{"compound": "quartz-type GaAsO₄", "system": "ε_[11-20] = -1.6%, uniaxial", "method": "PBEsol", "E_strain [meV/atom]": 0.572, "tension-positive uniaxial stress [GPa]": -0.605}
{"compound": "In2AlP2As", "space_group": "P3m1", "method": "SevenNet-0 (machine-learned potential)", "Hill shear modulus [GPa]": 22.12, "Young's modulus (Voigt–Reuss–Hill average) [GPa]": 58.47, "single-crystal elastic constant C11 [GPa]": 93.91, "single-crystal elastic constant C12 [GPa]": 42.63, "single-crystal elastic constant C13 [GPa]": 34.19, "single-crystal elastic constant C33 [GPa]": 83.59}